Simulation summary

Within r2SCAN+rVV10, Zr2TiC2 in P-3m1 is found to have an elastic shear modulus of 56 GPa and a modulus of elasticity of 150 GPa.
ordered TlGaSe₀.₅S₁.₅ in C2/c, #15 was studied in r2SCAN, where its elastic shear modulus equals 11 GPa and its modulus of elasticity equals 30 GPa.
Within LDA, the hafnium tantalum tin carbide Hf₆Ta₃Sn₄C₆ in P-3m1, #164 is found to have an elastic shear modulus of 100 GPa and a modulus of elasticity of 251 GPa.
the samarium ruthenium gallium germanide Sm₃Ru₂GaGe₂ in Cmcm, #63 was studied in r2SCAN, where its elastic shear modulus equals 43 GPa and its modulus of elasticity equals 111 GPa.